Calculations on NaMoO2 (P63/mmc) with r2SCAN+U yield a bulk modulus K of 109 GPa.

Calculations on Au3V2N (P-3m1, No. 164) with r2SCAN yield a bulk modulus K of 174 GPa.

With r2SCAN+U, we obtain for Ni11O12 (P3_112, No. 151) a bulk modulus K of 188 GPa.

Calculations on CdAs2 (P41212) with r2SCAN+rVV10 yield a bulk modulus K of 53 GPa.

With r2SCAN, we obtain for CeBaN2 (R-3m, No. 166) a bulk modulus K of 115 GPa.

With r2SCAN, we obtain for Ge9Si (Imm2) a bulk modulus K of 74 GPa.

With r2SCAN, we obtain for ZnAg6Si (P-6m2, No. 187) a bulk modulus K of 103 GPa.

With r2SCAN, we obtain for NbTi3Hg3AgO12 (R-3, No. 148) a bulk modulus K of 158 GPa.

Calculations on Ga2InCa2Si3O12F (P2_1/m, No. 11) with r2SCAN yield a bulk modulus K of 119 GPa.

With r2SCAN, we obtain for RuTaSb (F-43m, No. 216) a bulk modulus K of 192 GPa.

With r2SCAN+U, we obtain for Magnéli phase Ti7O13 a bulk modulus K of 196 GPa.

With LDA, we obtain for NiLu4N3 (P4mm, No. 99) a bulk modulus K of 165 GPa.